- Ba4PbO6 (barium lead oxide) (R-3c): HSE theoretical Eg^dir 3.26 eV, theoretical electronic band gap Eg with SOC included 3.27 eV
- BaCuSi (barium copper silicide) (P6_3/mmc): r2SCAN+rVV10 bulk modulus B 56 GPa
- Ca3WO6 (calcium tungsten oxide) (P2_1/c): r2SCANh net magnetization 0.00 μ_B/atom
- Ga2Al4O8(O2) (Pnnm): r2SCAN+rVV10 density ρ 3.54 g/cm³, energy relative to competing phases 136 meV per atom, atomization energy per atom 5.74 eV/atom